With rev-vdW-DF2, we obtain for the band of the antisymmetric Mo-Cl stretch of Cl bonded to Mo (the higher in wavenumber of 2 such; one mode per cell) at the reacting site after the step Si-H* + MoCl5 → Si-MoCl4* + HCl on Si(100)-(2×1) with the dangling bond of each dimer atom saturated by H (cell covering 1.2 square nanometres) (remark: the product may have lower forms) a harmonic vibrational frequency of 408 cm-1.